Simulation summary

PBE0-D3(BJ) gives the gas-phase reaction AlH2 → AlH + H (remark: not checked against measurements) a bond dissociation enthalpy at 298 K of 210.3 kJ/mol and a ΔrS(298 K, 1 bar) of 89 J/(mol K).
PBEsol on rescaled r²SCAN geometries gives an unsupported Ø 0.86 nm nanowire with [010] axial orientation, made of PtSi [No. 62] (14 atoms/cell, cell formula Pt7Si7) (remark: not checked against measurements; partly reconstructed from the ideal cut) an energy per atom relative to the bulk crystal at 0 K of 0.804 eV per atom and a (E − E_bulk)/A at 0 K (A the nominal surface area) of 1.86 J m-2.
a collision-limit estimate on ωB97M(2)//PBE0-D3(BJ) predicts that the gas-phase reaction Pb(OMe)2 → Pb(OMe) + OMe (remark: not checked against measurements) has a log10 of the upper-bound first-order rate constant (s⁻¹) in the high-pressure limit at 200 °C of -12.1, a log10 of the upper-bound first-order rate constant (s⁻¹) in the high-pressure limit at 300 °C of -6.8 and a log10 of the upper-bound first-order rate constant (s⁻¹) in the high-pressure limit at 400 °C of -3.1.
r²SCAN+rVV10 predicts that an unsupported 7-cation-layer (001) slab cleaved from ferroelectric o-HfO2 (Pca21) (polar axis ∥ c, adsorbate-free, P+ and P− faces refer to the as-cut slab) (remark: not checked against measurements; the film left that phase as it relaxed, and what it became depends on the search) has an eff. coordination no., cation layer 7 from the positive-polarization side of 4.8.
harmonic transition-state theory on RPBE//rev-vdW-DF2 predicts that the reaction CH2C* → CHC* + H* on Si-terminated ZrSi2(021) (axes c < a < b) has a 200 °C forward rate constant, log10(k/s⁻¹) of 3.0, a 300 °C forward rate constant, log10(k/s⁻¹) of 4.7, a 400 °C forward rate constant, log10(k/s⁻¹) of 5.9 and a common logarithm of the rate constant of the back reaction in s⁻¹ per site, at 300 °C and unit coverages of 4.5.
HSE06 on r²SCAN geometries gives an O atom (bonded to 1 In, 1 Ga and 1 Zn; 3.64 Å from the defect) at interstitial H (charge +1; as a hydroxyl; nearest metals Ga at 2.3 Å, Ga at 2.4 Å, In at 2.6 Å, Ga at 3.0 Å and Ga at 3.0 Å) in amorphous InGaZnO4 quenched at 3 K/ps (remark: such values missed their lab check; a learned potential made the glass) a C_Q(¹⁷O) of 5.86 MHz.
r²SCAN predicts that Mo Σ5 (001) twist GB (bcc) with Ge (X_Mo substitutional at the GB, distance to GB plane 1.2 Å, one X atom per 0.99 nm²) (remark: this method missed its lab check) has a segregation energy from substitutional solution in bulk molybdenum (negative when the solute is bound) of -0.47 eV.
transition-state theory on rev-vdW-DF2//r²SCAN+rVV10 gives the reaction [C5H15N2Si]* + Ru(tmm)(CO)3 → [C5H15N2Si]Ru(tmm)(CO)2* + CO (Ru(tmm)(CO)3 = tricarbonyl(trimethylenemethane)ruthenium) at a full inhibitor layer of tris(dimethylamino)(methyl)silane (bound by SiMe(NMe2)3 + H* → SiC5H15N2* + C2H7N; 1.4 per nm²), less one molecule per cell, on non-crystalline SiO2 with 4.1 surface OH groups per square nanometer (supercell area 1.45 nm², p_gas = 10 Pa) (remark: not checked against measurements; an unconfirmed saddle; one patch of a glass that a learned potential made; the slab has a lower form; with estimated vibrations) a lg(k/s⁻¹) for the reaction starting from the adsorbed state, 250 °C of -11.8.
HSE predicts that free-standing InSe monolayer with Ge at the Se site (remark: such sites, shapes and spins missed their lab check) has a net spin polarization N_↑ − N_↓ in the 0 charge state of 0.0 μ_B, a d_min(Ge–In) in charge state 0 of 2.51 Å, a net atomic charge of Ge from Bader analysis, charge state 0 of -0.51 e, a net spin polarization N_↑ − N_↓ in the -1 charge state of 1 μ_B, a d_min(Ge–In) in charge state -1 of 2.59 Å and a net atomic charge of Ge from Bader analysis, charge state -1 of -0.36 e.
B2GP-PLYP-D3(BJ)//ωB97X-D3(BJ) predicts that the gas-phase dissociative electron attachment e⁻ + ZnEt(tBu) → Zn(tBu) + C2H5⁻ (remark: not checked against measurements) has a thermochemical onset at 0 K of 2.95 eV.
r²SCAN predicts that Mn at the fcc Cu Σ9 (114)[1-10] symmetric tilt GB (lowest-energy site, one solute atom per 1.08 nm²) has a shortest Mn-Cu distance from the solute of 2.57 Å, a Bader charge of the Mn solute of 0.75 e, a Hirshfeld-projected local moment on the Mn impurity atom of 4.05 μ_B and a Voronoi cell volume of the Mn solute of 13.1 Å3.
ωB97M-V/SMD//B3LYP-D4 predicts that the fourth transition state in the aqueous cleavage of the Si-N bond of Si(NHSiH3)F2-NHSiH3 (a cluster model of silicon nitride) by F⁻ (3 further explicit waters, etchant at 1 mol/L, associative path; at this point: Si-N breaks) has a Wiberg bond index (WBI) for the Si-N bond to the departing group of 0.15, an IAO charge on the central Si atom of 1.91 e and an IAO partial charge of the leaving nitrogen atom of -0.97 e.